Computed values

Compound  Case  Method  Remark  Maximum cross-section σ_max of the 1st of 4 O K-edge absorption peaks [Mb]  Absolute height of the 2nd of 4 peaks in the oxygen K-edge absorption spectrum [Mb]  σ_peak (O K-edge XAS, peak 3 of 4) [Mb]  O K-edge absorption cross section at the 4th of 4 peaks [Mb]
amorphous InGaZnO4 (cooled at 270 K/ps)  O atom (neighbours In at 2.06 Å (which has 5 O), In at 2.06 Å (5 O), In at 2.10 Å (5 O); 3.3 Å from the defect) at an O vacancy (charge 0; the missing O was bonded to 2 In and 1 Ga; nearest metals Ga at 1.6 Å, In at 1.7 Å, In at 2.5 Å, In at 3.5 Å and In at 3.5 Å), 1 eV broadening, energy scale calibrated to ZnO's measured peak  r2SCAN with half a core hole  not checked against measurements; a learned potential made the glass  0.82  0.79  0.78  0.55